DFT results

r²SCAN+U predicts that Cs3VMo2(SO4)6 (C2/m) has a theoretical band gap of 1.67 eV.

HSE06 gives BaCu2O4 (Pnma) a theoretical band gap of 2.89 eV.

HSE06 predicts that CdI2-type zinc hydroxide has a theoretical band gap of 4.56 eV.

HSE06+D3 gives Cs8Li5Cu3Te8 (P-6m2) a theoretical band gap of 2.15 eV.

r²SCAN+rVV10 predicts that CaHf3N4 (R-3m) has a theoretical band gap of 0.00 eV.

HSE06 predicts that Bi3SbS6 (Pm) has a theoretical band gap of 1.58 eV.

HSE06 gives NaLiCr2O7 (Cmcm) a theoretical band gap of 3.86 eV.

r²SCAN+U gives LaMn2AuTe2O12 (C2/c) a theoretical band gap of 0.93 eV.